Simulation summary

formula & system & theory & remark & Bader charge of Co (ground state) [e] & Bader charge of Co (with the core hole, counting its charge) [e] & local spin moment of Co (ground state) [μB] & local spin moment of Co (with the core hole) [μB] \\
\hline
bare (0001)-oriented cobalt surface & surface Co atom (bonded to 9 Co, and to Cl of the adsorbate; 0.1 Å above the adsorbate-free surface's top heavy atom; one of 3 alike) beside reacted SiHCl3 (split into Cl2Si (on Co), H (on Co) and Cl (on Co)), adsorbed at an areal density of 1.19/nm² & r²SCAN on r²SCAN+rVV10 geometries & other products may be lower & 0.15 & 0.02 & 1.89 & 0.53 \\